Calculated properties

[revPBE] GaBP2 (space group P3m1): lowest optical phonon at the zone centre (negative if imaginary) = 118.1 cm⁻¹
[PBE] MgCl2 (space group P42/mnm): lowest optical phonon at the zone centre (negative if imaginary) = 28.35 cm⁻¹, mean electronic relative permittivity = 2.971, long-wavelength refractive index (mean over directions) = 1.724, birefringence (extraordinary less ordinary index) = 0.009 [experiment: MgCl2 (R-3m): refractive index 1.675 (at 589 nm)]